Simulation summary

r²SCAN run on LaPdZnSi2 (space group I-4m2) finished: shear modulus = 67 GPa, Young's modulus = 167 GPa